Simulation summary

beta-Si3N4, Ti_{i} defect, net spin moment: 2 μB for charge 0, 1 μB for charge -1, metastable defect configuration for charge -1 | DD-r²SCAN (remark: one charge is never the lowest (negative U)) | charge-state transition level (0/-1) referenced to the VBM 6.30 eV | charge-state transition level (0/-1) under the CBM 0.65 eV
InGaZnO4 in No. 10, Zn_{Ga}-Va_{O} complex, Ga and Zn ordered in rows, charge -1, on the O site with 2 Ga at 1.88 to 2.15 Å and 2 Zn at 1.97 Å, atom: O with 1 Ga at 1.86 Å and 3 Zn at 1.95 to 2.20 Å, 2.1 Å from the defect | HSE06 ΔSCF on r²SCAN geometries (remark: such values missed their lab check) | oxygen 1s core-electron binding energy minus its value at the same site in the defect-free lattice -0.98 eV | ΔE_B(O 1s) relative to the perfect-crystal O site average -0.71 eV